DFT results

With r2SCAN, we obtain for Ru (ruthenium metal) (P63/mmc, hexagonal) (under a constant hydrostatic pressure of 8 GPa, in tension along [2-1-10], other stresses relaxed, stress and strain counted from the hydrostatic state) a dilatation at 13.8% applied strain in tension of 5.6 % and a dilatation at 15% applied strain in tension of 5.6 %.